First-principles data

r²SCAN+rVV10 gives TcOCl2 (Immm) a layer spacing in the crystal of 5.98 Å and a shortest contact between layers of 3.55 Å.
HSE06 predicts that the (01-2) surface plane of C12H12Br2N2Zn (P-1, No. 2) (Br-terminated, with H beneath, from the bulk band edges) has an ionization potential of 7.15 eV.
r²SCAN with HSE06 band edges predicts that F(O) in low carnegieite (NaAlSiO4) (Wyckoff position 4a (-0.01, 0.62, 0.71)) (remark: further charges may be stable) has a transition level above valence band (+1/-1) of 5.06 eV and a transition level below conduction band (+1/-1) of 1.46 eV.
r²SCAN gives the (001) surface plane of Sr2ScIrO6 (C2/m, No. 12) (terminated by a half layer of Sc, with O beneath) a moment within spheres of topmost atoms (Ir) of 0.73 μB.
r²SCAN with HSE06 band edges gives S(i) in ordered Mg0.5Zn0.5S (P-4m2, No. 115) (growth conditions most conducive to defect formation) a formation energy with Fermi level at valence band top (charge +4) of 1.45 eV, a formation energy with Fermi level at valence band top (charge +3) of 1.34 eV, a formation energy with Fermi level at valence band top (charge +2) of 1.01 eV, a formation energy with Fermi level at valence band top (charge +1) of 0.87 eV, a formation energy with Fermi level at valence band top (charge 0) of 1.35 eV and a formation energy with Fermi level at valence band top (charge -1) of 4.78 eV.
r²SCAN predicts that the (101) surface of MnCu3 (I4/mmm) (ending in half a plane of Cu over Cu and Cu) has a work function of 4.34 eV.
r²SCAN+rVV10 predicts that a random solid solution of In0.889Al0.111Sb (F-43m, No. 216) has a mixing energy of 2.4 meV/atom, an interaction parameter of 0.048 eV per shared site, a density of 5.54 g/cm³ and a volume above Vegard's law of -0.1 %.
r²SCAN+rVV10 with HSE06 band edges gives N on Te's site in AgZn2AlTe4 (I-42m) (in the growth that favours it most) a formation energy with Fermi level at valence band top (charge 0) of 4.09 eV and a formation energy with Fermi level at valence band top (charge -1) of 4.14 eV.